{"formula": "Sr-åkermanite (strontium magnesium disilicate)", "xc": "r²SCAN", "shear modulus [GPa]": 48, "Young's modulus [GPa]": 123}
{"formula": "SrLa₂Ta₂N₆ (strontium lanthanum tantalum nitride)", "sg": "I4/mmm", "xc": "r²SCAN", "shear modulus [GPa]": 78, "Young's modulus [GPa]": 199}
{"formula": "TaAu4", "sg": "I4/mmm", "xc": "r²SCAN", "shear modulus [GPa]": 35, "Young's modulus [GPa]": 98}
{"formula": "BaCa₂N₂ (barium calcium nitride)", "sg": "P3̄m1", "xc": "r²SCAN+rVV10", "shear modulus [GPa]": 28, "Young's modulus [GPa]": 74}